At the binary-encounter-Bethe (BEB) theory on Hartree-Fock orbitals with an ωB97M-V threshold level, gaseous Zr(OEt)2 (name: diethoxozirconium) (remark: not checked against measurements; Hartree-Fock's electronic state may differ from DFT's; a ground state's spin is unsure; spin-contaminated) shows a total ionisation cross section σ_ion for 50 eV electrons of 18.1 Å², a total ionisation cross section σ_ion for 70 eV electrons of 19.1 Å², a total ionisation cross section σ_ion for 100 eV electrons of 18.6 Å², a total ionisation cross section σ_ion for 200 eV electrons of 14.9 Å², a total ionisation cross section σ_ion for 500 eV electrons of 8.80 Å² and a total ionisation cross section σ_ion for 1000 eV electrons of 5.36 Å².
At the r2SCAN level, an In atom (bonded to 5 O; 3.90 Å from the defect) at interstitial H (charge -1; as a hydroxyl; nearest metals In at 2.7 Å, In at 2.8 Å, In at 2.9 Å, In at 3.0 Å and In at 3.1 Å) in non-crystalline In2O3 (remark: such values missed their lab check, which had only other elements; a learned potential made the glass; it may ionize in a larger cell; metals trap two of the electrons, and in HSE06 such forms are almost never as stable as charge +1) shows a C_Q (e²qQ/h) of ¹¹⁵In of -195 MHz and an electric field gradient asymmetry parameter of 0.18.